Within r2SCAN+rVV10 shifted to the HSE06 gap, CsGeSbBr6 in P312, #149 is found to have an energy at which direct absorption first reaches 1 per micrometre of 3.63 eV, a calculated E_onset − E_g of 0.16 eV, an energy at which direct absorption first reaches 10 per micrometre of 3.76 eV, an absorption coefficient at 589 nm from direct transitions of 0.00 per μm and an ideal solar cell efficiency for a 0.5 μm thick absorber with direct absorption only of 0.9 %.
ZnCoGeO4 in Cmcm, #63 was studied in r2SCAN+U shifted to the HSE06 gap, where its energy at which direct absorption first reaches 1 per micrometre equals 3.76 eV, its calculated E_onset − E_g equals 1.00 eV, its energy at which direct absorption first reaches 10 per micrometre equals 4.56 eV, its absorption coefficient at 589 nm from direct transitions equals 0.00 per μm and its ideal solar cell efficiency for a 0.5 μm thick absorber with direct absorption only equals 0.8 %.
Within r2SCAN+rVV10 shifted to the HSE06 gap, Ca3CdBr6Cl2 in C2/m, #12 is found to have an energy at which direct absorption first reaches 1 per micrometre of 4.68 eV, a calculated E_onset − E_g of 0.18 eV, an energy at which direct absorption first reaches 10 per micrometre of 5.38 eV, an absorption coefficient at 589 nm from direct transitions of 0.00 per μm and an ideal solar cell efficiency for a 0.5 μm thick absorber with direct absorption only of 0.0 %.
RaEuBr4 in C2/c, #15 was studied in r2SCAN+rVV10 shifted to the HSE06 gap, where its energy at which direct absorption first reaches 1 per micrometre equals 2.75 eV, its calculated E_onset − E_g equals 0.00 eV, its energy at which direct absorption first reaches 10 per micrometre equals 2.76 eV, its absorption coefficient at 589 nm from direct transitions equals 0.00 per μm and its ideal solar cell efficiency for a 0.5 μm thick absorber with direct absorption only equals 6.6 %.
Within r2SCAN shifted to the HSE06 gap, SmYO2S in P3m1 (remark: 4f levels left out) is found to have an energy at which direct absorption first reaches 1 per micrometre of 4.77 eV, a calculated E_onset − E_g of 0.71 eV, an energy at which direct absorption first reaches 10 per micrometre of 5.36 eV, an absorption coefficient at 589 nm from direct transitions of 0.00 per μm and an ideal solar cell efficiency for a 0.5 μm thick absorber with direct absorption only of 0.0 %.
Within r2SCAN+rVV10 shifted to the HSE06 gap, CsLiAg2Br4 in I222 is found to have an energy at which direct absorption first reaches 1 per micrometre of 4.07 eV, a calculated E_onset − E_g of 1.14 eV, an energy at which direct absorption first reaches 10 per micrometre of 4.54 eV, an absorption coefficient at 589 nm from direct transitions of 0.00 per μm and an ideal solar cell efficiency for a 0.5 μm thick absorber with direct absorption only of 0.0 %.
Zn2Ta2O7 in C2/c, #15 was studied in r2SCAN shifted to the HSE06 gap, where its energy at which direct absorption first reaches 1 per micrometre equals 5.68 eV, its calculated E_onset − E_g equals 0.23 eV, its energy at which direct absorption first reaches 10 per micrometre equals 5.83 eV, its absorption coefficient at 589 nm from direct transitions equals 0.00 per μm and its ideal solar cell efficiency for a 0.5 μm thick absorber with direct absorption only equals 0.0 %.
Ba2(BO3)Cl in P-3m1, #164 was studied in r2SCAN shifted to the HSE06 gap, where its energy at which direct absorption first reaches 1 per micrometre equals 5.72 eV, its calculated E_onset − E_g equals 0.89 eV, its energy at which direct absorption first reaches 10 per micrometre equals 7.06 eV, its absorption coefficient at 589 nm from direct transitions equals 0.00 per μm and its ideal solar cell efficiency for a 0.5 μm thick absorber with direct absorption only equals 0.0 %.
Within r2SCAN shifted to the HSE06 gap, ZnMoO4 in P-1, #2 is found to have an energy at which direct absorption first reaches 1 per micrometre of 5.19 eV, a calculated E_onset − E_g of 0.08 eV, an energy at which direct absorption first reaches 10 per micrometre of 5.34 eV, an absorption coefficient at 589 nm from direct transitions of 0.00 per μm and an ideal solar cell efficiency for a 0.5 μm thick absorber with direct absorption only of 0.0 %.
C4H16B10 in C2/c, #15 was studied in r2SCAN+rVV10 shifted to the HSE06 gap, where its energy at which direct absorption first reaches 1 per micrometre equals 7.16 eV, its calculated E_onset − E_g equals 0.06 eV, its energy at which direct absorption first reaches 10 per micrometre equals 7.42 eV, its absorption coefficient at 589 nm from direct transitions equals 0.00 per μm and its ideal solar cell efficiency for a 0.5 μm thick absorber with direct absorption only equals 0.0 %.
NaNpTiO6 in P-31c, #163 was studied in r2SCAN shifted to the HSE06 gap, where its energy at which direct absorption first reaches 1 per micrometre equals 3.11 eV, its calculated E_onset − E_g equals 0.06 eV, its energy at which direct absorption first reaches 10 per micrometre equals 3.93 eV, its absorption coefficient at 589 nm from direct transitions equals 0.00 per μm and its ideal solar cell efficiency for a 0.5 μm thick absorber with direct absorption only equals 2.8 %.
Within r2SCAN shifted to the HSE06 gap, Zn2TiO4 in C2/m, #12 is found to have an energy at which direct absorption first reaches 1 per micrometre of 4.13 eV, a calculated E_onset − E_g of 0.15 eV, an energy at which direct absorption first reaches 10 per micrometre of 4.70 eV, an absorption coefficient at 589 nm from direct transitions of 0.00 per μm and an ideal solar cell efficiency for a 0.5 μm thick absorber with direct absorption only of 0.0 %.
Within r2SCAN shifted to the HSE06 gap, MgSnF4 in P-1, #2 is found to have an energy at which direct absorption first reaches 1 per micrometre of 4.84 eV, a calculated E_onset − E_g of 0.17 eV, an energy at which direct absorption first reaches 10 per micrometre of 4.85 eV, an absorption coefficient at 589 nm from direct transitions of 0.00 per μm and an ideal solar cell efficiency for a 0.5 μm thick absorber with direct absorption only of 0.0 %.
CuC6H8O4·2H2O in P-1, #2 was studied in r2SCAN+rVV10 shifted to the HSE06 gap, where its energy at which direct absorption first reaches 1 per micrometre equals 4.65 eV, its calculated E_onset − E_g equals 0.56 eV, its energy at which direct absorption first reaches 10 per micrometre equals 5.68 eV, its absorption coefficient at 589 nm from direct transitions equals 0.00 per μm and its ideal solar cell efficiency for a 0.5 μm thick absorber with direct absorption only equals 0.0 %.
Within r2SCAN+rVV10 shifted to the HSE06 gap, K3PuP2S8 in P21/c, #14 is found to have an energy at which direct absorption first reaches 1 per micrometre of 2.79 eV, a calculated E_onset − E_g of 0.00 eV, an energy at which direct absorption first reaches 10 per micrometre of 5.25 eV, an absorption coefficient at 589 nm from direct transitions of 0.00 per μm and an ideal solar cell efficiency for a 0.5 μm thick absorber with direct absorption only of 4.6 %.
BeHCl in Cmc21 was studied in r2SCAN+rVV10 shifted to the HSE06 gap, where its energy at which direct absorption first reaches 1 per micrometre equals 7.04 eV, its calculated E_onset − E_g equals 0.23 eV, its energy at which direct absorption first reaches 10 per micrometre equals 7.68 eV, its absorption coefficient at 589 nm from direct transitions equals 0.00 per μm and its ideal solar cell efficiency for a 0.5 μm thick absorber with direct absorption only equals 0.0 %.